{"formula": "hexagonal GdPdAl", "case": "Gd-155 Mossbauer data", "xc": "r2SCAN", "Gd Mössbauer isomer shift with respect to a source in SmPd₃ [mm/s]": 0.26, "electric quadrupole interaction parameter eQV_zz for gadolinium [mm/s]": -2.94, "principal EFG component Vzz at the Gd site [×10²¹ V/m²]": -6.67, "asymmetry parameter of the electric field gradient at Gd": 0.86}
{"formula": "La2Pt4AuGe3", "sg": "P-4m2", "xc": "r2SCAN", "principal EFG component Vzz at the La site [×10²¹ V/m²]": 2.75, "asymmetry parameter of the electric field gradient at La": 0.98, "abs(CQ) for La [MHz]": 13.7, "highest nuclear quadrupole resonance frequency of lanthanum [MHz]": 2.63}
{"formula": "PdTeI₂", "sg": "#2", "xc": "r2SCAN+rVV10", "in-plane effective electron mass m*e,∥ [m0]": 0.46, "conduction-band density-of-states effective mass [m0]": 0.65, "effective conduction band density of states (300 K) [cm⁻³]": 1.3e+19, "energy separation between the two lowest conduction bands [eV]": 0.15, "effective mass of a hole (m*h) [m0]": 0.86, "in-plane effective mass of holes [m0]": 0.74}
{"formula": "Ta₃Rh₂Ir", "sg": "#123", "xc": "r2SCAN", "mean atomic volume [A^3/atom]": 16}
{"formula": "Zn3WN4", "sg": "Pmn21", "xc": "r2SCAN", "principal EFG component Vzz at the W site [×10²¹ V/m²]": 2.69, "asymmetry parameter of the electric field gradient at W": 0.21}
{"formula": "Th₂Co₂Au", "sg": "#65", "xc": "r2SCAN", "mean atomic volume [A^3/atom]": 20}
{"formula": "DyRh₃Si₂", "sg": "#191", "xc": "r2SCAN", "average Dy Bader charge [e]": 1.75, "average Rh Bader charge [e]": -0.98, "average Si Bader charge [e]": 0.59}
{"formula": "monoclinic Mg₄Zn₇", "xc": "r2SCAN", "calculated energy band gap [eV]": 0.0}
{"formula": "RaLaCuS3", "sg": "Cmcm", "xc": "r2SCAN+rVV10 shifted to the HSE06 gap", "refractive index na at 589 nm": 2.55, "refractive index at 589 nm for light polarized along b": 2.44, "refractive index n in the crystallographic c direction at λ = 589 nm": 2.55}
{"formula": "Y6Ni2Pt", "sg": "Immm", "xc": "r2SCAN", "mean atomic volume [A^3/atom]": 24}
{"formula": "ZrPdAuZn", "sg": "#216", "xc": "r2SCAN", "average Zr Bader charge [e]": 1.79, "average Pd Bader charge [e]": -0.89, "average Au Bader charge [e]": -1.19, "average Zn Bader charge [e]": 0.29}
{"formula": "YWB₄", "sg": "#55", "xc": "r2SCAN", "E_coh with spin-orbit coupling [eV per atom]": 6.70}
{"formula": "Y₄C₂As", "sg": "#63", "xc": "r2SCAN", "elastic constant C11 [GPa]": 206, "elastic constant C12 [GPa]": 54.0, "elastic constant C13 [GPa]": 51.8, "elastic constant C22 [GPa]": 164, "elastic constant C23 [GPa]": 66.3, "elastic constant C33 [GPa]": 165}
{"formula": "HfRhZnAl", "sg": "F-43m", "xc": "r2SCAN", "average interband dielectric loss factor ε″ over the 800–2500 nm band": 24}
{"formula": "CuNiF₄", "sg": "#14", "xc": "r2SCAN+U shifted to the HSE06 gap", "direct absorption onset at α = 1 μm⁻¹ [eV]": 4.55, "calculated blueshift of the absorption onset from the bandgap [eV]": 0.10, "direct absorption onset at α = 10 μm⁻¹ [eV]": 6.06, "direct absorption coefficient at 589 nm [per μm]": 0.00, "ideal solar cell efficiency for a 0.5 μm thick absorber with direct absorption only [%]": 0.0}
{"formula": "V2AtBr5", "sg": "C2", "xc": "r2SCAN+U+rVV10", "NN V–Br separation [Å]": 2.51, "NN V–At separation [Å]": 2.83}
{"formula": "LaMg₂Au₄In", "sg": "#166", "xc": "r2SCAN", "R at λ = 450 nm [%]": 66, "R at λ = 550 nm [%]": 65, "R at λ = 633 nm [%]": 62, "R at λ = 650 nm [%]": 62}
{"formula": "NiPd2Te6", "sg": "C2/m", "xc": "r2SCAN+rVV10", "total DOS at the Fermi energy calculated with SOC [per eV per atom]": 0.49}
{"formula": "Fr₂KH₃", "sg": "#71", "xc": "r2SCAN+rVV10", "mean atomic volume [A^3/atom]": 29}
{"formula": "Cs₂MoBr₅Cl", "sg": "#42", "xc": "r2SCAN+U+rVV10 shifted to the HSE06 gap", "refractive index na at 589 nm": 2.25, "refractive index at 589 nm for light polarized along b": 2.03, "refractive index n in the crystallographic c direction at λ = 589 nm": 2.12}
{"formula": "Ni₈RhTe₈", "sg": "#225", "xc": "r2SCAN", "Im ε_inter at ħω = 0.5 eV": 68, "Im ε_inter at ħω = 0.75 eV": 35, "Im ε_inter at ħω = 1 eV": 23, "Im ε_inter at ħω = 1.25 eV": 16, "Im ε_inter at ħω = 1.5 eV": 18, "Im ε_inter at ħω = 2 eV": 18}
{"formula": "W3Mo4", "sg": "I4/mmm", "xc": "r2SCAN", "real relative permittivity (n² − k²) at 633 nm": 4.1, "ε2 at 633 nm": 30}
{"formula": "Ca₃CdBr₆Cl₂", "sg": "#12", "xc": "r2SCAN+rVV10 shifted to the HSE06 gap", "direct absorption onset at α = 1 μm⁻¹ [eV]": 4.68, "calculated blueshift of the absorption onset from the bandgap [eV]": 0.18, "direct absorption onset at α = 10 μm⁻¹ [eV]": 5.38, "direct absorption coefficient at 589 nm [per μm]": 0.00, "ideal solar cell efficiency for a 0.5 μm thick absorber with direct absorption only [%]": 0.0}
{"formula": "SrZn₂F₆", "sg": "#162", "xc": "r2SCAN", "calculated energy band gap [eV]": 5.4}
{"formula": "C₂₄H₃₂N₂O₄", "sg": "#2", "xc": "r2SCAN+SOC", "band gap Eg including spin-orbit coupling (r2SCAN) [eV]": 2.67}
{"formula": "WCr2Al", "sg": "Fm-3m", "xc": "r2SCAN", "number of 5d electrons per tungsten atom in filled states": 4.9, "EF-referenced center of mass of the occupied W 5d partial DOS [eV]": -2.95, "number of 3d electrons per chromium atom in filled states": 5.2, "EF-referenced center of mass of the occupied Cr 3d partial DOS [eV]": -2.27, "number of 3p electrons per aluminum atom in filled states": 2.4, "EF-referenced center of mass of the occupied Al 3p partial DOS [eV]": -3.51}
{"formula": "MgPd₄Pt₃", "sg": "#12", "xc": "r2SCAN", "average volume of magnesium atoms by Bader partitioning [Å^3]": 5.2, "average volume of palladium atoms by Bader partitioning [Å^3]": 15.7, "average volume of platinum atoms by Bader partitioning [Å^3]": 17.7}
{"formula": "Rb₂LiBaCl₅", "sg": "#36", "xc": "r2SCAN+rVV10", "conduction-band density-of-states effective mass [m0]": 0.53, "effective conduction band density of states (300 K) [cm⁻³]": 9.6e+18, "energy separation between the two lowest conduction bands [eV]": 0.18, "effective mass of a hole (m*h) [m0]": 3.2, "hole DOS mass mdh [m0]": 3.2, "Nv at 300 K [cm⁻³]": 1.4e+20}
{"formula": "Sr₃GeP₄", "sg": "#62", "xc": "HSE06", "calculated lowest direct bandgap [eV]": 1.35, "calculated E_gap with SO coupling [eV]": 1.32}
{"formula": "K₂NaNiF₆", "sg": "#139", "xc": "r2SCAN+U", "remark": "elastically unstable", "elastic constant C11 [GPa]": 95.2, "elastic constant C12 [GPa]": 40.7, "elastic constant C13 [GPa]": 22.7, "elastic constant C33 [GPa]": 110, "elastic constant C44 [GPa]": 23.0, "elastic constant C66 [GPa]": -38.6}
{"formula": "Zr₂TiSnO₈", "sg": "#3", "xc": "r2SCAN", "hole effective mass along a direction 18° from [101] [m0]": 2.4, "m*h,b [m0]": 3.3, "hole effective mass along a direction 14° from [10−1] [m0]": 5.0}
{"formula": "LaYRh₂B₂N₂", "sg": "#99", "xc": "r2SCAN", "modulus of rigidity [GPa]": 78.5, "Young modulus [GPa]": 206, "Poisson ratio": 0.32, "theoretical density [g/cc]": 7.49, "bulk modulus [GPa]": 185, "A^U": 0.31}